Calculated properties

With HSE06, we obtain for Co3GaC (Pm-3m) a N(E) within ~0.4 eV of E_F of 0.336 states/eV per atom.
With GAM, we obtain for Fe3CoPdNi (Pm) a N(E) within ~0.4 eV of E_F of 0.895 states/eV per atom, a spin polarization P close to the Fermi level of -71.66 % and a maximum spin magnetic moment on a single atom of 2.963 μB.
Calculations on C_P (9-fold site) in MgCo6P4 (P-6m2) (on 1 of 12 sublattice sites) with r2SCAN+rVV10 yield an energy of substitution of 3.1 eV.
Calculations on the Ta6Ru5Rh(100) surface (C2/m) (film thickness 12.5 Å) with PET-OMat-S (machine-learned potential) yield a surface energy σ of 2.8 J/m2.